First-principles data

Within DFT-r2SCAN, LiV<sub>3</sub>N<sub>4</sub> in P6<sub>3</sub>/mmc is found to have a density of 5.21 g/cm³, an energy above competing phases of 100 meV/atom, a cohesive energy of 5.44 eV/atom and a states at Fermi level of 0.34 per eV per atom.

CaHg3Cd3O6(OH)Cl in C2/m was studied in DFT-HSE06, where its theoretical band gap equals 1.70 eV.

HgF<sub>2</sub>·H<sub>2</sub>O in P4/nmm was studied in r2SCAN+rVV10, where its theoretical least direct gap equals 1.60 eV.

PbO in Im-3 was studied in DFT-HSE06, where its net magnetic moment equals 0.00 μB/atom.

Within DFT-r2SCAN, Co<sub>4</sub>PdGa<sub>2</sub>Al<sub>3</sub> in P4/mmm is found to have a largest atomic moment of 0.92 μB, a magnetisation of 0.00 T, a size of the spin polarisation at Fermi level of 0.00 % and a lead of parallel spins over the best other order of -12 meV per magnetic atom.

Pd12Tl4B in Cmmm was studied in DFT-r2SCAN, where its net magnetic moment equals 0.00 μB/atom.

PdTl<sub>2</sub> in I4/mmm was studied in DFT-r2SCAN, where its density equals 12.33 g/cm³, its cohesive energy equals 2.83 eV/atom and its states at Fermi level equals 0.44 per eV per atom.

Within DFT-r2SCAN, CuAu<sub>3</sub>Al<sub>2</sub> in P4mm is found to have a formation energy of -0.30 eV/atom.